silicon, Au_Si–Ga_Si, charge 0, spin 1, about C3v symmetry, nucleus: Si with 4 Si at 2.35 to 2.36 Å, 7.72 Å from the atom with the most spin, mean of 6 alike; HSE06 (remark: the ground state is unsure); Voronoi atomic spin population ρ 0.013 electrons; s contribution to the site's PAW-sphere spin magnetisation 0.001 electrons; l = 1 component of the spin population in the atom's PAW sphere 0.005 electrons; d-projected spin magnetization within the atom's PAW sphere 0.001 electrons
amorphous Ga2O3, Ga atom (bonded to 4 O; 3.06 Å from the defect) at interstitial H (charge +1; as a hydroxyl; nearest metals Ga at 2.4 Å, Ga at 2.5 Å, Ga at 3.0 Å, Ga at 3.1 Å and Ga at 3.2 Å); HSE06 on r²SCAN geometries (remark: such values missed their lab check; a learned potential made the glass); ⁷¹Ga NMR quadrupolar coupling parameter C_Q -15.6 MHz
hydroxylated hexagonal La2O3(0001), with 10.0 OH per nm², surface O atom (bonded to 2 La, and to Zr of the adsorbate; 0.1 Å below the adsorbate-free surface's top heavy atom; one of 2 alike) beside the adsorbed product of the step O-H* + O-Zr(NMe2)3* → (O)2Zr(NMe2)2* + HNMe2 (earlier: Zr(NMe2)4 binds at O-H and loses NMe2 as HNMe2), coverage 0.83 per nm²; r²SCAN on r²SCAN+rVV10 geometries (remark: one of several forms of this termination; the surface is metastable, as it has a lower form; the product may have lower forms); ground-state QTAIM charge of O -1.32 e; range (max − min) of O 1s shifts over like atoms in the initial-state approximation 0.14 eV
Zn2SnO4 (P4122) with 3.12% of the O sites occupied by Cl (1.5×10²¹ cm⁻³), ordered neutral dopant array, site next to 3 zinc and 1 tin atoms, undoped r2SCAN cell, site symmetry 1, no spin-orbit coupling; r2SCAN (remark: the same calculation in HSE06 missed its lab check); increase in the optical gap ΔE_g,opt (undoped host, rigid bands, equal electron density) 1.375 eV; rigid-band conductivity effective mass of the pure host at the same free-electron density 0.471 m0; bare plasma energy for the same number of electrons in the rigid bands of the undoped host 2.13 eV
single H dopant replacing a host atom 2.3 Å under the Ru(10-11) surface, H relaxed to one side of the vacancy, including the energy of vacancy formation; rev-vdW-DF2; perpendicular height of hydrogen measured from the outermost atoms of the clean surface -2.91 Å; displacement Δr of H from its nominal lattice site 1.16 Å; H–Ru nearest-neighbour distance 1.83 Å; partial charge on H from Bader analysis -0.13 e; max. host atom displacement 0.10 Å
mono-F diamond(100)-(2×1), one F per dimer atom, etch step (*C)2CF2 + H(g) → (*C)CHF2 + *C• (H• breaking the C-C back bond; once the site has reacted with 1 F2), simulation cell with a 1.01 nm² cross-section parallel to the surface; RPBE//r²SCAN+rVV10 (remark: r2SCAN+rVV10 missed its lab check on barriers; semilocal DFT tends to lower or remove radicals' barriers); intrinsic activation energy (relative to the adsorbed reactant) 1.63 eV; TS energy relative to separated reactants 1.67 eV; reverse barrier 3.60 eV; overall barrier (largest rise from any state to a later one) 1.67 eV
RuAl in Pm-3m, randomly placed Pd atoms on Ru sites, 11.8 per 100 lattice sites, or 24% of the Ru sites, atoms at rest, averaged over directions; LDA + Kubo-Greenwood on PBEsol geometries; residual (zero-temperature) resistivity 23.7 μΩ·cm; concentration-normalised residual resistivity of the defects 2.0 μΩ cm per % of sites
rutile germania, N_O, net magnetization 1 μB (q = +4), 0 μB (q = +3), metastable geometry for q = +3; DD-r²SCAN + one-dimensional multiphonon theory with HSE06 coupling (remark: it has rearranged away from the named sites; the same atoms are lower as another defect; one charge is never the lowest (negative U); the repulsion is overstated; such values missed their lab check badly, and real capture can be far faster); direct nonradiative multiphonon hole capture cross section at T = 300 K, initial charge state +3 4.2e-22 cm²
single Co adatom on the Ta(110) surface whose outermost layer is one-quarter Mo; r²SCAN+rVV10 (remark: this method missed its lab check on metal adatoms; functionals disagree on its spin; the added element's arrangement is assumed); adatom adsorption energy, E_ads = E(slab+atom) − E(slab) − E(atom) -4.570 eV
indium gallium oxide (amorphous, 2 In per 1 Ga), In atom (with a share of the trapped electrons; neighbours O at 2.21, 2.25, 2.31, 2.35 and 2.40 Å; nearest metal In at 2.84 Å; 5.91 Å from the defect) at interstitial H (charge -1; as a hydroxyl; nearest metals In at 2.5 Å, In at 2.6 Å, In at 2.7 Å, Ga at 2.8 Å and Ga at 3.1 Å); r2SCAN (remark: such values missed their lab check, which had only other elements; a learned potential made the glass; metals trap two of the electrons, and in HSE06 such forms are almost never as stable as charge +1; includes a lasting rearrangement of the glass); quadrupole coupling constant C_Q of ¹¹⁵In -229 MHz; quadrupolar asymmetry parameter η_Q 0.19
prereaction complex for gas-phase formation of Al(CH3)(NH2)2 and CH4 from Al(CH3)2(NH2) and NH3 by protonolysis, spin singlet; ωB97M-V//ωB97X-D3(BJ) (remark: not checked against measurements); enthalpy minus the summed enthalpies of the isolated reactants, all at 298 K -82.5 kJ/mol
the reaction Ir(EtCp)(cod)* + O* → Ir(cyclo[C(CHCH3)CHCHCHCH])(cod)* + OH* on Ir(111), cod: 1,5-cyclooctadiene; harmonic transition-state theory on rev-vdW-DF2 (remark: this method missed its lab check on barriers; an adsorbate's ring lies on the surface, and has nearly left its metal); log10 of the reverse rate constant in s⁻¹ at 300 °C, per site at unit coverages -18.4
amorphous SiO2 with 4.1 Si-CH3 per nm², one impact of a neutral 25 eV Kr atom, incident along the normal, aimed at a point 0.1 Å from the highest Si atom, on a line that passes 1.28 Å from H 1.7 Å above the top and 1.40 Å from C 0.8 Å above the top, slab at 0 K, at the moment of the greatest force on the projectile; PBEsol on r²SCAN geometries (remark: not checked against measurements; one trajectory, not a mean; a learned potential made the glass); potential energy change ΔE_pot from the resting slab and far-off projectile 10.80 eV
monoclinic hafnia, Ba_Hf–Zr_Hf, charge -1, spin 1/2, about C1 symmetry, nucleus: O with 3 Hf at 2.05 to 2.12 Å, 2.66 Å from the atom with the most spin; r²SCAN on HSE06 geometries (remark: this charge is never the stable one); ¹⁷O nuclear quadrupole coupling e²Qq/h -0.54 MHz; Voronoi atomic spin population ρ 0.028 electrons
atomic N adlayer on the Si/Ti-terminated Ti5Si3(0001) surface, 10.4 N/nm²; BEEF-vdW on rescaled rev-vdW-DF2 geometries (remark: the same calculation in rev-vdW-DF2 missed its lab check on pure metals; metastable, as a structure with one of the layer's atoms under the surface lies lower); E_ads per N atom vs. gas-phase NH3 − (3/2) H2, negative when exothermic -0.15 eV
gas-phase dissociative ionization e⁻ + Cr(CO)4(PMe3) → Cr(CO)4 + PMe3⁺ + 2 e⁻; PBE0-D3(BJ)//ωB97X-D3(BJ) (remark: not checked against measurements); thermodynamic threshold energy at 0 K 9.61 eV
a shorted capacitor of polar (Pca21) Hf0.5Zr0.5O2 (001) between O-ended IrO2(100) electrodes, 8 cation planes thick, ordered alloy, rutile IrO2 strained to fit the film, abrupt single-domain model, polarization counted from cubic fluorite, with 1/2 O added and 1/2 H added for each outermost cation at its top interface, polarized away from the top interface, at the interface that the polarization points away from; r²SCAN+rVV10 (remark: not checked against measurements; the film reconstructed here); interlayer spacing between the last cation layer of the film and the first electrode layer 2.17 Å; out-of-plane buckling of the electrode's atomic layer adjacent to the film 0.33 Å; total Bader charge in the interface-side half of the electrode slab 0.29 e/nm²; average Bader charge per H atom in the film's outermost H layer 0.65 e; average Bader charge per O atom in the film's outermost O layer -1.05 e; greatest out-of-plane protrusion of the film's H atoms past its interfacial cation layer 2.05 Å
zirconium disilicide in #63, freestanding 3.96-nm-thick (010)-oriented thin film, 26 atomic layers, Si termination top and bottom, bulk-truncated d_12(Si–Zr) = 2.14 Å; r2SCAN; density of states at the Fermi level 0.291 states/(eV atom)
a Si dangling bond (backed by three Si) with P in place of the Si near the interface of nitrided SiO2 on Si(001), 1.4 Å into the Si from interface 1; HISS (remark: one site in one model; shallow levels aren't counted); most stable charge state over the full Si bandgap 0.00 e
trimolybdenum silicide in #223, Co_i; PBEsol on r²SCAN geometries (remark: not checked against measurements); dissolution energy of Co, referenced to bulk Co 4.44 eV
amorphous In-Ga-Zn-O (In:Ga:Zn = 1:4:1), Ga atom (with a share of the trapped electrons; neighbours O at 1.96, 2.05, 2.05 and 2.16 Å; nearest metal Ga at 2.88 Å; 1.78 Å from the defect) at an O vacancy (charge 0; the missing O was bonded to 1 In and 2 Ga; nearest metals Ga at 1.8 Å, In at 1.8 Å, Ga at 2.6 Å, Ga at 3.3 Å and Ga at 3.3 Å); r2SCAN (remark: a learned potential made the glass); increase in s-electron count within the atomic sphere relative to the same atom without the defect 0.11
wurtzite CdS (P63mc) with In on 2.78% of the Cd sites (5.5×10²⁰ cm⁻³), periodic array of neutral dopants, at the undoped r2SCAN+rVV10 lattice, no spin-orbit coupling; HSE06 on r²SCAN geometries (remark: not checked against measurements); E_F relative to the CB edge 0.934 eV
Mo3Al in Pm-3n, P migration by the interstitial mechanism; RPBE on rescaled r²SCAN geometries (remark: not checked against measurements); migration energy for three-dimensional diffusion excluding zero-point energy 0.22 eV; E_m for 3D diffusion (incl. r2SCAN ZPE) 0.20 eV
bare Rh(111), N atom (bonded to H and 2 C, and to Rh of the surface) of intact adsorbed HNEt2, coverage 1.01 per nm²; r²SCAN on r²SCAN+rVV10 geometries; ground-state QTAIM charge of N -1.09 e; Bader charge of N with the core hole (hole charge included) -1.18 e; Bader electrons gained by the adsorbate upon core-hole creation (overestimates the charge transfer) 0.48